Calculated properties

formula	system	method	remark	result
reaction Ir(MeCp)(cod)* + O* → Ir(cyclo[CH2CH2CHCHCH2CHCHCH])(MeCp)* + OH* on Ir(100)	cod: 1,5-cyclooctadiene	RPBE//rev-vdW-DF2	this method puts whole depositions too far uphill; an adsorbate's ring lies on the surface, and has nearly left its metal; close to its periodic image, so may depend on the cell's size	reaction energy (each species adsorbed separately) -1.67 eV
Al(CH3)3F* → Al(CH3)2F* + CH3* on Al/Ru-terminated RuAl(110)	-	rev-vdW-DF2	this method puts whole depositions too far uphill; a bond is so stretched that an adsorbate may be little more than its pieces	reaction energy (each species adsorbed separately) -1.06 eV
elementary step CH3C(O)CHCCCH* + O* → CH2C(O)CHCCCH* + OH* on Rh(100)	-	optB88-vdW//rev-vdW-DF2	not checked against measurements	reaction energy (each species adsorbed separately) -0.18 eV
elementary step CCHCHC* + * → CHCHC* + C* on Pt(111)	-	r2SCAN+rVV10//rev-vdW-DF2	not checked against measurements	reaction energy (each species adsorbed separately) 0.31 eV
reaction Ti(CH3)* + H* → Ti* + CH4* on Si/Ti-terminated C54-TiSi2(131) (axes a < b < c)	-	rev-vdW-DF2	this method puts whole depositions too far uphill	reaction energy (each species adsorbed separately) 0.08 eV
densified vitreous SiO2	reaction Si-O + H2 → Si-H + H-O of one molecule with one Si-O bond, single reaction site picked for a low TS: breaking bond 1.65 Å, first shell of attacked Si 4 O, first shell of leaving O 2 Si, angle at leaving atom 123°	rev-vdW-DF2 on r2SCAN+rVV10 geometries	the same calculation in r2SCAN+rVV10 missed its lab check on reaction energies; the glass is a bond-switching model	reaction energy (from the free gas and the empty glass, negative if favourable) 0.45 eV
Si2H6* dissociation to 2 SiH3* on Ru(0001) pre-covered with 11.8 F atoms/nm²	surface cell area 1.02 nm²	optB88-vdW//rev-vdW-DF2	not checked against measurements; it may split as it lands; an adsorbed state may be short-lived	reaction energy (each species adsorbed separately) -0.46 eV
reaction Ta(NH3)(Cp)* → Ta(Cp)* + NH3* on N-terminated ε-TaN(10-11)	-	optB88-vdW//rev-vdW-DF2	this method puts whole depositions too far uphill	reaction energy (each species adsorbed separately) -0.72 eV
SiIOH(ads) → SiOH(ads) + I(ads) on tetragonal MoSi2(110) (Mo/Si termination)	-	rev-vdW-DF2	not checked against measurements	reaction energy (each species adsorbed separately) -0.16 eV
β-Si3N4(0001) surface with 6.0 NH2 groups and 6.0 NH groups per nm²	etch step (*N)2(*NH)Si(CH3) + HF(g) + H2O(g) → (*N)2SiF(CH3)···*NH2 + H2O(g) (HF adding across the Si-N back bond (to *NH), with H2O as the proton's relay), 1.50 nm² surface cell	HSE06-D3(BJ)//r2SCAN+rVV10 with a CCSD(T) cluster correction	not checked against measurements	reaction energy (from the separated reactants to the separated products) 0.74 eV; reaction energy (from the separated reactants to the adsorbed products, before desorption) 0.08 eV
InN (11-20) surface, otherwise clean	reaction C2H5* + H* → C2H6(g) (recombinative desorption) at two bonded surface atoms (In-C2H5 and N-H), 1.40 nm² surface cell	RPBE//r2SCAN+rVV10	not checked against measurements	reaction energy (to the separated products) 0.40 eV; reaction energy (to the adsorbed products, before desorption) 0.59 eV; desorption energy of the gaseous product -0.19 eV
CF3C(O)CC(CF)O* → CC(O)CC(CF3)O* + F* on Al/Cu-terminated θ-CuAl2(101)	-	rev-vdW-DF2	not checked against measurements	reaction energy (each species adsorbed separately) -2.18 eV
dissociation of adsorbed HCOOH into adsorbed HCOO and H on N(CH3)2-precovered Mo(110) (4.5 N(CH3)2 per nm²)	surface cell area 1.12 nm²	r2SCAN+rVV10//rev-vdW-DF2	not checked against measurements; the layer rearranges into a higher form than its reference, and a lower one may exist; an adsorbed state may be short-lived	reaction energy (each species adsorbed separately) -1.39 eV
the reaction Hf(N(CH3)2)4* + H* → Hf(N(CH3)2)3* + HN(CH3)2* on Si-terminated HfSi(210) (axes b < c < a)	-	rev-vdW-DF2	this method puts whole depositions too far uphill	reaction energy (each species adsorbed separately) -0.87 eV
surface reaction SiCl3N(C(CH3)(NCH3))(CH3)(ads) → Me-amd(ads) + SiCl3(ads) on CoSi2(110) (Co/Si termination)	Me-amd: N,N'-dimethylacetamidinate	r2SCAN+rVV10//rev-vdW-DF2	not checked against measurements; a lower, chelated state may have been missed	reaction energy (each species adsorbed separately) -1.62 eV
surface reaction CH3CH(CH3)NH_ads → CH3CH(CH3)N_ads + H_ads on NiSi(010) terminated by both Ni and Si atoms (axis convention b < a < c)	-	optB88-vdW//rev-vdW-DF2	not checked against measurements	reaction energy (each species adsorbed separately) -0.26 eV